When an F atom (bonded to Mg of the surface) of reacted CF2 (split into CO (with O from the slab, on Mg) and 2 × F (on Mg)) on bare MgO (100) substrate (adsorbate coverage of 0.71 per nm²) is calculated with PBEsol ΔSCF on r²SCAN+rVV10 geometries (remark: its lab check passed, but had no case like this; other products may be lower), the core-level F 1s binding energy (from the vacuum level of the adsorbate-free surface, calibrated to one measured line) is 687.01 eV.

When the reaction Hf(NMe2)4 → Hf(NMe2)3* + NMe2* (Hf(NMe2)4 = tetrakis(dimethylamido)hafnium) at a full inhibitor layer of acetic acid (bound by AcOH → C2H3O2* + ½ H2; 7.4 per nm²) on clean W(110) surface (1.48 nm² slab cell, gas phase at 10 Pa) is calculated with transition-state theory on optB88-vdW//r²SCAN+rVV10 (remark: not checked against measurements; from a constrained structure, not a true saddle; the inhibitors move aside, over an unknown barrier; with estimated vibrations), the log10 of the rate constant of the reaction from the adsorbed state in s⁻¹ (250 °C) is -55.0.

We ran r²SCAN with semicore states on an O atom (bonded to 3 Ga at 1.83 to 2.02 Å) in amorphous In-Ga oxide (In:Ga = 1:2) (defect-free, quenched sample 2) (remark: such values missed their lab check; a learned potential made the glass) and found that its quadrupole coupling C_Q of ¹⁷O is -6.02 MHz.

We ran DFT-r2SCAN on substitutional Sn on the Si site at the Si-core 90° Shockley partial in the basal plane of SiC [#186] (4H polytype, Burgers vector 1/3⟨1-100⟩, line along ⟨11-20⟩, glide plane (0001), core structure: glide set, with the double-period reconstruction, one defect per 12.3 Å of line) and found that its distance from Sn to its nearest atom (at the core, charge 0) is 2.12 Å, its Löwdin charge of Sn (at the core, charge 0) is 1.10 e, its distance of its best site from the core's centre (charge 0) is 2.0 Å and its excess Voronoi volume of its best site in the clean core (charge 0) is 8.1 %.

We ran ωB97X-D3(BJ) on gaseous NSi2H6⁺ (singlet, rearranged, cation of: disilylaminyl radical) and found that its shortest Si-H distance is 1.464 Å and its shortest Si-N distance is 1.634 Å.

When a hydroxyl's O at interstitial H (charge -1; with two electrons trapped on metals) in a-InGaZnO (In:Ga:Zn = 3:2:1) is calculated with r²SCAN ΔSCF (remark: a learned potential made the glass; without the cell's charged background, about 0.2 eV higher per unit of positive charge; some sites may ionize in a larger cell; some sites include a lasting rearrangement of the glass; most sites are probably less stable than at charge +1), the core-level O 1s binding-energy shift (relative to its element's mean in the defect-free film, mean over 8 sites) is 0.96 eV, the core-level O 1s binding-energy shift (relative to its element's mean in the defect-free film, lowest of 8 sites) is 0.41 eV and the core-level O 1s binding-energy shift (relative to its element's mean in the defect-free film, highest of 8 sites) is 1.28 eV.

When the reaction Ru(C6H6)(chd)* → Ru(C6H6)* + chd* on Ru(0001) precovered with 10.1 H per nm² (1.59 nm² cell, chd: 1,3-cyclohexadiene) is calculated with harmonic transition-state theory on optB88-vdW//rev-vdW-DF2 (remark: the same calculation in rev-vdW-DF2 missed its lab check on clean surfaces' barriers; the search may have missed a lower arrangement of the layer; only an estimate, as no saddle converged; may be too fast, as any rise to the separated fragments isn't counted), the log10 of the forward rate constant in s⁻¹ (200 °C) is -39.7, the log10 of the forward rate constant in s⁻¹ (300 °C) is -30.3, the log10 of the forward rate constant in s⁻¹ (400 °C) is -23.7 and the log10 of the reaction probability per collision from the gas (300 °C, if the layer doesn't block it) is -36.1.

We ran transition-state theory on r²SCAN+rVV10 (no better than guessing on published processes) on the initial uptake of WF6 after the inhibitor acetic acid (100 Pa; a full layer wherever it stays) on bare TiN(100) versus amorphous SiO2 with 4.1 OH per nm² (precursor at 10 Pa) (remark: this method missed its lab check on sticking probabilities; first steps on ideal surfaces, not a film's selectivity; one patch of a glass that a learned potential made; the limits are for a further step that takes 1 s or no time; the slab has a lower form; this approach missed its lab check on selectivity; uptake on TiN(100) is rough) and found that its lower limit of log10 of the uptake rate on TiN(100) over that on SiO2 (250 °C) is 1.1 and its upper limit of log10 of the uptake rate on TiN(100) over that on SiO2 (250 °C) is 14.4.

We ran r²SCAN+rVV10//rev-vdW-DF2 on the reaction Rh(acac)3* → Rh(acac)2* + acac* on Rh(111) precovered with 3.8 NH per nm² (1.57 nm² cell, acac: acetylacetonate) (remark: the same calculation in rev-vdW-DF2 missed its lab check on clean surfaces' barriers; the energy of spin polarization is rev-vdW-DF2's; only an estimate, as no saddle converged; the slab's lower magnetic state isn't used) and found that its activation barrier from the adsorbed reactant is 1.51 eV.

We ran transition-state theory on r²SCAN+rVV10 on Mo(CO)6 adsorbed on a full inhibitor layer of acetic acid (bound by AcOH + NH2* → C2H3O2* + NH3; 4.3 per nm²), less one molecule per cell, on amorphous Si3N4 with 4.3 NH2 and 4.3 NH per nm² (1.16 nm² cell, gas at 10 Pa) (remark: not checked against measurements; one patch of a glass that a learned potential made; the slab has a lower form; with estimated vibrations) and found that its log10 of the equilibrium fractional coverage by the intact molecule, ignoring reactions (250 °C) is -7.3.

When Sn(NMe2)4 adsorbed on bare CoSi2(111), ending in a Si-Co-Si trilayer (coverage 0.91 per nm², reacted: split into SnC6H18N3 (on Co and Si) and C2H6N (on Si), 1 Sn-N bond opened) is calculated with rev-vdW-DF2 (remark: not checked against measurements; other products may be lower), the reactive adsorption energy from the gas (negative if exothermic) is -4.39 eV.

When an O atom (neighbours Ga at 1.90 Å (which has 4 O), Zn at 1.92 Å (4 O), Zn at 1.96 Å (4 O), In at 2.62 Å (5 O); 2.5 Å from the defect) at interstitial H (charge -1; as H on metal; nearest metals Zn at 1.7 Å, Ga at 1.7 Å, Zn at 2.7 Å, Ga at 3.2 Å and Ga at 3.2 Å) in InGaZnO4 in the amorphous state is calculated with LAK on r²SCAN geometries (remark: such values missed their lab check; a learned potential made the glass; usually not the lowest form at this charge; the sign means little, as η is near 1), the quadrupole coupling C_Q of ¹⁷O is 2.54 MHz and the field-gradient asymmetry η is 0.96.

We ran PW6B95-D3(BJ)//ωB97X-D3(BJ) on the gas-phase ligand exchange InF3 + BH3 → InHF2 + BH2F (remark: not checked against measurements) and found that its transition-state enthalpy at 298 K (relative to the separated reactants, singlet path, step 2 of 2) is -135.0 kJ/mol.

We ran r²SCAN+rVV10 on HfCl4 adsorbed on a full inhibitor layer of acetic acid (bound by AcOH → C2H3O* + O* + ½ H2; 3.9 per nm²) on clean Mo(110) surface (1.54 nm² supercell) and found that its shortest distance from the molecule's Cl to the surface's Mo is 2.50 Å, its shortest distance from the molecule's Hf to an inhibitor's O is 2.15 Å, its height of the precursor's Hf above the undisturbed layer's top heavy atom is -0.1 Å and its net Bader charge of the adsorbed molecule is -0.05 e.

We ran DFT-HSE06 on Cl_i (within the layer) in free-standing single-layer BiOCl (remark: the same atoms are lower as another defect; such sites, shapes and spins missed their lab check) and found that its net spin moment (charge +2) is 1 μB, its net spin moment (charge +1) is 0.0 μB, its net spin moment (charge 0) is 1 μB and its net spin moment (charge -1) is 0.0 μB.

We ran r²SCAN+rVV10 on a 3-atom Rh cluster on TiN(111) terminated by a complete NH layer at the positions of the next N layer (without surface reaction) (remark: this method missed its lab check; rests on an intact structure that is metastable against reacting with the surface; an idealized termination) and found that its energy of the heaped or upright form less the flat-lying form is -0.65 eV.

When anatase TiO2:Al (4 Al replacing Ti, 2 O vacancies, 12-formula-unit cell) (stress-free P1 structure, one SQS configuration) is calculated with DFT-PBEsol (remark: not checked against measurements), the theoretical band gap is 3.04 eV.

When a cluster of 5 W atoms on the clean β-Mo2N(001) surface (lowest-energy geometry found, no chemical reaction with the support) is calculated with DFT-PBEsol (remark: the same calculation in r2SCAN+rVV10 missed its lab check; rests on an intact structure that is metastable against reacting with the surface), the binding energy per atom against isolated adatoms (positive if bound) is 0.90 eV, the energy to detach one atom as an isolated adatom is 1.14 eV, the energy per atom relative to the bulk metal is 1.87 eV, the binding energy per atom against free atoms (positive if bound) is 7.27 eV and the energy to split into adsorbed clusters of 3 and 2 atoms is 2.37 eV.

We ran r²SCAN+rVV10 on a 5-atom Pt cluster on bare AlN(10-10) (lowest flat-lying form) and found that its shortest Pt-Pt distance within the cluster is 2.53 Å, its shortest distance to a surface N atom is 1.99 Å, its net Bader charge on the cluster is -1.90 e, its net Hirshfeld spin moment on the cluster is 0.0 μB and its adhesion energy against the free cluster frozen in this shape (positive if bound) is 12.42 eV.

When hydroxylated monoclinic HfO2(-111), with 2.3 terminal OH and 2.3 bridging OH per nm², after adsorbing 6.1 HCl per nm² (1.31 nm² cell) is calculated with rev-vdW-DF2//r²SCAN+rVV10, the shift of the vacuum level from the unmodified surface (against the potential deep in the slab) is 1.19 eV.

We ran a collision-limit estimate on r²SCAN-D4//PBE0-D3(BJ) on the gas-phase reaction Zr(MeCp)2Me(OMe) → Zr(MeCp)Me(OMe) + MeCp (remark: not checked against measurements) and found that its log10 of an upper bound on the high-pressure rate constant in s⁻¹ (200 °C) is -17.8, its log10 of an upper bound on the high-pressure rate constant in s⁻¹ (300 °C) is -10.9 and its log10 of an upper bound on the high-pressure rate constant in s⁻¹ (400 °C) is -6.1.

When a nearest-neighbor Ga_Si–In_Si pair in diamond cubic Si (charge -1, spin 1/2, about C3v symmetry, nucleus: Si with 4 Si at 2.35 to 2.36 Å, 3.65 Å from the atom with the most spin, mean of 3 alike) is calculated with r²SCAN on HSE06 geometries (remark: the isotropic part lacks core polarization), the isotropic ²⁹Si hyperfine coupling a is -27.0 MHz and the axial ²⁹Si hyperfine coupling b (A∥ = a + 2b) is -3.99 MHz.

When the C_O defect in A-type La2O3 (charge -1, spin 1/2, on the O site with 6 La at a mean 2.73 Å, about D3d symmetry, nucleus: O with 4 La at 2.35 to 2.48 Å, 4.6 Å from the atom with the most spin, mean of 6 alike) is calculated with DFT-HSE06, the principal ¹⁷O hyperfine value (smallest in size) is 0.07 MHz, the principal ¹⁷O hyperfine value (middle in size) is 0.45 MHz, the principal ¹⁷O hyperfine value (largest in size) is 0.57 MHz and the core-polarization part of the isotropic ¹⁷O hyperfine coupling is -0.04 MHz.

We ran r²SCAN-D4/SMD//B3LYP-D4 on the Ge-Si oxidation reaction of Ge(SiH3)F2-SiH3 (a molecular model of SiGe) with aqueous peroxyacetic acid (1 M etchant, +3 explicit H2O, multi-step oxidation) (remark: this method missed its lab check; ωB97M-V's barriers for Ge and SiGe are far above those from measured etch rates) and found that its Gibbs energy barrier at 25 °C (largest rise from the reactants or any minimum reached first) is 61.3 kJ/mol and its log10 of the Eyring rate per bond in s⁻¹ (25 °C, 1 mol/L of etchant) is 2.1.

When a nearest-neighbor Ge_Si–H_i pair in quartz (SiO2) [#154] (charge 0, spin 1/2, about C1 symmetry, nucleus: Ge with 3 O at 1.74 to 1.80 Å, part of the defect and with the most spin) is calculated with DD-PBE0 on HSE06 geometries (remark: this charge is never the stable one; the isotropic part lacks core polarization), the isotropic ⁷³Ge hyperfine coupling a is -747 MHz and the axial ⁷³Ge hyperfine coupling b (A∥ = a + 2b) is -23.2 MHz.

When the gas-phase reaction ZrF4 → ZrF3 + F is calculated with CCSD(T)//PBE0-D3(BJ) (remark: not checked against measurements), the bond dissociation enthalpy at 298 K is 650.5 kJ/mol.

When the reaction 2 NiCp2(g) + SiHCl3(g) + 3 H2(g) → Ni2Si(s) + 4 CpH(g) + 3 HCl(g) is calculated with optB88-vdW//rev-vdW-DF2 (remark: this method missed its lab check, putting depositions too far uphill), the electronic reaction energy is -0.93 eV, the reaction free energy with each gas at 1 bar (200 °C) is -1.58 eV, the reaction free energy with each gas at 1 bar (300 °C) is -1.77 eV and the reaction free energy with each gas at 1 bar (400 °C) is -1.94 eV.

When an O atom (bonded to 2 Ga and 1 Zn; 2.79 Å from the defect) at an O vacancy holding one H (charge -1; as H on metal; the missing O was bonded to 1 In, 1 Ga and 2 Zn; nearest metals Ga at 1.5 Å, In at 1.9 Å, Zn at 2.2 Å, In at 3.0 Å and In at 3.6 Å) in a-InGaZnO (In:Ga:Zn = 2:1:2) is calculated with DFT-r2SCAN (remark: not checked against measurements; a learned potential made the glass; metals trap two of the electrons, and in HSE06 such forms are almost never as stable as charge +1; without the cell's charged background, about 0.2 eV higher per unit of positive charge; with the core hole its sign may differ), the initial-state O 1s binding-energy shift (relative to its element's mean in the defect-free film) is 0.17 eV and the initial-state O 1s binding-energy shift (relative to the same atom without the defect) is -0.07 eV.

We ran harmonic transition-state theory on RPBE//rev-vdW-DF2 on the reaction NbH3(Cp)* → NbH2(Cp)* + H* on Si-terminated NbSi2(10-12) (remark: the surface itself rearranges) and found that its log10 of the forward rate constant in s⁻¹ (200 °C) is 10.5, its log10 of the forward rate constant in s⁻¹ (300 °C) is 11.0, its log10 of the forward rate constant in s⁻¹ (400 °C) is 11.4 and its log10 of the backward rate constant in s⁻¹ (300 °C, per site at unit coverages) is 5.6.

When HF-mediated Si–N bond breaking with H3O⁺ participation in the Si(NH2)F2-N(SiH3)2 cluster model of SiN_x in aqueous media (3 additional explicit water molecules, 1 M preassociated etchant, associative pathway) is calculated with LC-ωPBE-D3(BJ)/SMD//B3LYP-D4 (remark: this method missed its lab check), the Gibbs energy of the third intermediate relative to the separated reactants (adduct, 25 °C) is -84.8 kJ/mol, the Gibbs energy of the fourth transition state relative to the separated reactants (H transfer, 25 °C) is -68.3 kJ/mol, the Gibbs energy of the fourth intermediate relative to the separated reactants (adduct, 25 °C) is -76.9 kJ/mol, the Gibbs energy of the fifth transition state relative to the separated reactants (Si-N breaks, 25 °C) is -47.9 kJ/mol and the Gibbs energy of the product complex relative to the separated reactants (25 °C) is -73.5 kJ/mol.

When one impact of a neutral 25 eV Ar atom on bare Si0.5Ge0.5(100), with buckled dimers (p(2×2)) (incident along the normal, aimed at a point 0.1 Å from the highest Si atom, on a line that passes 0.10 Å from Si 0.9 Å below the top and 1.97 Å from Ge 3.1 Å below the top, slab at 0 K, depths below the host's highest atom, negative above it) is calculated with r²SCAN molecular dynamics (remark: one trajectory, not a mean), the gain in potential energy (at 1.2 fs) is -0.02 eV, the gain in potential energy (at 7.1 fs) is 0.08 eV, the gain in potential energy (at 13 fs) is 0.63 eV, the gain in potential energy (at 19.1 fs) is 2.78 eV, the gain in potential energy (at 26 fs) is 11.91 eV and the gain in potential energy (at 27.5 fs) is 12.47 eV.

When the antipolar Pbca phase of Hf0.5Zr0.5O2 with Sc substituted on 6.25% of the cation sites and 1.56% of the O sites vacant for charge compensation (in-plane cell vectors of the polar phase's (001) plane scaled by -3% biaxial strain, own orientation of lowest energy, one special quasi-random Hf15Zr15Sc2O63 cell) is calculated with r²SCAN+rVV10, the effective coordination number of Sc is 6.3, the mean bond length of Sc is 2.134 Å, the effective coordination number of Hf is 6.8, the mean bond length of Hf is 2.124 Å, the effective coordination number of Zr is 6.7 and the mean bond length of Zr is 2.136 Å.